Simulation summary

Crystal; Space group; Case; Method; Remark; Workfunction [eV]
(0001) Pb₃Ba surface; R3̄m; thickness t = 14.3 Å; HSE12s; -; 3.23
(0 1 0) V₂Ti₂C₃ surface; C2/m; thickness t = 6.0 Å; HSE06; doubtful; 3.35
(112̄0) La₃P₂S surface; P3̄m1; thickness t = 4.2 Å; TM; -; 2.37
ZnPt₂Rh; -; (100) slab, thickness ≈ 8 Å, indexed as {110} in the underlying tetragonal cell, Pd substituted for the outermost Pt; LDA; -; 5.15